Calculated properties

compound	space group	system	experimental value	theory	remark	result
Pt3TeS3Se2	Cm	neutral S-on-Pt antisite (next to 3 S, 1 Se and 2 Te), 27-atom cell	-	PBE+D3(BJ)	-	mean outward NN displacement Δr around the defect 0.081 Å; greatest distance moved by any host atom 0.160 Å
CdHg4Te5	R3m	(11-20) surface, 4.6 Å film	-	PET-MAD-S 1.6+D3(BJ) (machine-learned potential)	-	γ_surf 0.27 J/m²
CoNiCu	-	(100)-oriented slab, thickness ≈ 12 Å, indexed as {0001} in the underlying hexagonal cell	-	DFT-r2SCAN	-	N(E) within ~0.2 eV of E_F 0.824 states/eV per atom; spin polarization ratio near the Fermi energy -62.81 %; largest atomic spin magnetic moment 1.969 μ_B
R8 germanium	R-3	As at a substitutional site (site 1 of 2), substitution level 1/32	-	PW91	-	N(E) within ~0.4 eV of E_F 0.209 states/eV per atom
ordered As2Se1.5S1.5	-	freestanding sheet	-	HSEsol	doubtful: it includes the strain energy of another functional's geometry	mixing energy relative to isostructural As2Se3 and As2S3 sheets 2.167 meV/atom
AlN	F-43m	(110) surface, 10.8 Å film	-	revPBE	doubtful: it includes the strain energy of another functional's geometry	γ_surf 2.15 J/m²
trigonal C2As2Te	P-3m1	Te-site Se, substitution level 1/7	-	r²SCAN+D3(BJ)	-	lattice parameter a 3.140 Å; unit-cell parameter c 9.484 Å; mean dopant–neighbour distance over the 2 closest atoms 2.388 Å; volume change per atom -0.883 %
Cd3SSeTe	Imm2	-	-	DFT-PBE	-	lattice parameter a 4.431 Å; unit-cell edge length b 4.432 Å; unit-cell parameter c 18.65 Å
cubic gold	Fm-3m	Pd at a substitutional site, substitution level 1/27	-	DFT-PBEsol	doubtful	N(E) within ~0.4 eV of E_F 0.250 states/eV per atom
trigonal ordered TiSe1.5Te0.5	P3m1	Se-site I (site 3 of 3), substitution level 1/12	-	rev-vdW-DF2	-	lattice parameter a 3.548 Å; unit-cell parameter c 13.08 Å; mean dopant–neighbour distance over the 3 closest atoms 2.819 Å; volume change per atom 2.273 %
tetragonal LaRu2Si2	I4/mmm	-	-	rev-vdW-DF2	-	N(E) within ~0.4 eV of E_F 0.469 states/eV per atom
orthorhombic tridymite (silicon dioxide)	C2221	(110) face, slab thickness = 4.3 Å	SiO2 (amorphous): electron affinity 0.9 eV (300 K, approximate)	HSE06@PBE	-	electron affinity χ 2.32 eV
L10 NiPd	P4/mmm	-	-	PET-OMat-S (machine-learned potential)	-	bulk modulus 175 GPa
monoclinic In5GaSb5As	Cm	-	-	PBEsol+D3(BJ)	doubtful: it includes the strain energy of another functional's geometry	formation energy per atom 0.00 eV atom⁻¹
monoclinic TiSnSSe3	Cm	-	-	DFT (LDA)	-	formation energy per atom -0.79 eV atom⁻¹
Au3CuSn4	C2/m	(100) surface, 10.8 Å film	-	DFT-PBEsol	-	WF 4.61 eV
monoclinic HfZr7C5N3	Cm	-	-	PET-OMat-S (machine-learned potential)	-	bulk modulus 227 GPa
trigonal TiOsP	P31m	neutral Os monovacancy, 27-atom simulation cell, with respect to the elemental phases	-	PET-MAD-S 1.6 (machine-learned potential)	-	defect formation energy 1.06 eV
BeCo	Pm-3m	(110) surface, 10.9 Å film	-	rSCAN	doubtful: it includes the strain energy of another functional's geometry	γ_surf 2.72 J/m²
(111) cubic nickel disilicide surface	Fm-3m	slab thickness = 18.7 Å	NiSi2 (Fm-3m): work function 5.03 eV	DFT-PBEsol	-	WF 4.58 eV
monoclinic TaTi2Se6	C2/m	-	-	r²SCAN+rVV10	-	formation energy per atom -1.18 eV atom⁻¹
Ga2S3	R-3c	(11-20) surface, 6.2 Å film	-	r²SCAN+D3(BJ)	-	ionisation energy 6.46 eV
Hf4Se3S5	Cm	sheet, 2 layers	-	HSE06@PBE	-	computed energy gap 1.49 eV
fluorite-type niobium dihydride	Fm-3m	neutral H monovacancy, periodic cell with 48 atoms	-	DFT-r2SCAN	-	N(E) within ~0.4 eV of E_F 0.334 states/eV per atom
InAl2AsSb2	Cm	(010) surface, 8.7 Å film	-	PBE+D4	-	electron affinity χ 3.92 eV
CaCu4Pt	P-6m2	-	-	DFT-PBEsol	-	volume 15.1 Å3/atom
(0001) hexagonal LuAl3 surface	P63/mmc	slab thickness = 4.6 Å	-	MACE-MPA-0 (machine-learned potential)	-	γ_surf 1.07 J/m²
orthorhombic La4CrWO12	Amm2	-	-	DFT-r2SCAN	doubtful: it includes the strain energy of another functional's geometry	formation energy per atom -3.10 eV atom⁻¹
rhombohedral InGaO3	R-3	neutral native O interstitial, periodic cell with 40 atoms	-	DFT-PBEsol	-	greatest distance moved by any host atom 0.627 Å
(110) chalcopyrite copper gallium selenide surface	I-42d	slab thickness = 5.9 Å	-	DFT-PBEsol	-	ionisation energy 5.32 eV
(001) orthorhombic Li9Bi2Sb surface	Immm	slab thickness = 21.0 Å	-	DFT-r2SCAN	-	average nearest-neighbor distance ⟨d_NN⟩ 2.799 Å; slab thickness d between the centres of the outermost atoms 18.90 Å; smallest interatomic separation 2.671 Å
rhombohedral Mg2CdZnO4	R3m	-	-	DFT-PBE	-	electron effective mass m* 0.24 m0